We ran DFT-PBEsol on trigonal GaBP$_2$ (space group P3m1, no. 156) and found that its elastic constant C33 is 310.4 GPa, its elastic constant C44 is 66.55 GPa, its Poisson's ratio (Hill average) is 0.205, its Vickers hardness (empirical estimate) is 12.37 GPa, its longitudinal speed of sound in a polycrystal is 7.622 km/s and its transverse speed of sound in a polycrystal is 4.641 km/s.